Within GGA-PBE, YSiGeNbO8 (I-4m2) is found to have a direction-averaged hole mass m$_h$ (harmonic mean) of 2.721 m_0.
Within PW91, monoclinic Cu$_2$InAlO$_4$ (#10) is found to have a direction-averaged hole mass m$_h$ (harmonic mean) of 1.237 m_0.
Li2TaNbO6 (R-3) was studied in GGA-PBEsol, where its direction-averaged hole mass m$_h$ (harmonic mean) equals 1.652 m_0.
Within GGA-PBEsol, orthorhombic YAlZrO$_5$ (#38) (under 6 GPa) is found to have a direction-averaged hole mass m$_h$ (harmonic mean) of 1.850 m_0.
rhombohedral Sb2SSeTe (R3m) (biaxial ε∥ = +0.75%, (0001) plane) was studied in revPBE+D3(BJ), where its direction-averaged hole mass m$_h$ (harmonic mean) equals 0.195 m_0.
Within GGA-PBEsol, trigonal CdBe$_5$Se$_6$ (#156) is found to have a direction-averaged hole mass m$_h$ (harmonic mean) of 0.517 m_0, a shear modulus (VRH average) of 40.32 GPa, an E$_{VRH}$ of 101.9 GPa, an elastic constant C$_{11}$ of 125.2 GPa and an elastic constant C$_{12}$ of 43.38 GPa.
B5Al3N8 (P3m1) was studied in r2SCAN+rVV10, where its direction-averaged hole mass m$_h$ (harmonic mean) equals 0.921 m_0.
rhombohedral PbSi$_5$N$_8$ (#166) was studied in GGA-PBE (remark: doubtful), where its direction-averaged hole mass m$_h$ (harmonic mean) equals 1.006 m_0.
Cd2SSe (Cm) (+3% shear strain between [100] and [010]) was studied in GLLB-SC, where its direction-averaged hole mass m$_h$ (harmonic mean) equals 0.375 m_0.
Within mBJ, rhombohedral Mg$_2$Zn$_5$O$_7$ (#160) is found to have a direction-averaged hole mass m$_h$ (harmonic mean) of 1.402 m_0.
orthorhombic Al$_2$B$_2$N$_3$P (#25) was studied in rev-vdW-DF2, where its direction-averaged hole mass m$_h$ (harmonic mean) equals 0.715 m_0.
27R-silicon carbide (#160) (+1% (0001) biaxial strain, out-of-plane dimension fixed) was studied in GFN1-xTB (tight binding), where its direction-averaged hole mass m$_h$ (harmonic mean) equals 0.924 m_0. In the lab, unstrained SiC (4H, P63mc) shows a hole mass of 1 m_e (density-of-states).
Within revPBE, MgBi2TiO6 (R-3) is found to have a direction-averaged hole mass m$_h$ (harmonic mean) of 1.146 m_0.
ZnBe2N2 (P-3m1) was studied in rSCAN, where its direction-averaged hole mass m$_h$ (harmonic mean) equals 0.612 m_0.
orthorhombic ZrTi$_3$O$_8$ (#21) (ε$_{biax}$ = +2.4% in the (100) plane) was studied in GFN1-xTB (tight binding) (remark: doubtful), where its direction-averaged hole mass m$_h$ (harmonic mean) equals 2.257 m_0.
Within optB88-vdW, tetragonal CaZnBiF (#129) is found to have a direction-averaged hole mass m$_h$ (harmonic mean) of 0.324 m_0.